First-principles data

With HSE06, we obtain for CsMgVBr$_6$ (C2, monoclinic) a maximum absolute site-projected moment within V spheres of 1.84 μB. With r²SCAN, we obtain for ScZrAu$_6$ (Pmm2, orthorhombic) a single-crystal elastic constant C11 of 235 GPa, a single-crystal elastic constant C12 of 104 GPa, a single-crystal elastic constant C13 of 99.6 GPa, a single-crystal elastic constant C22 of 185 GPa, a single-crystal elastic constant C23 of 131 GPa and a single-crystal elastic constant C33 of 242 GPa. With r²SCAN, we obtain for NaFeGaH$_6$ (P312, trigonal) a splitting of the top two valence bands of 0.01 eV. With r²SCAN, we obtain for RuPtGa2 (P4/mmm) a Ga 4p electron count per atom (filled states) of 2.1 and a centroid of the occupied Ga 4p PDOS (E$_F$ = 0) of -5.14 eV.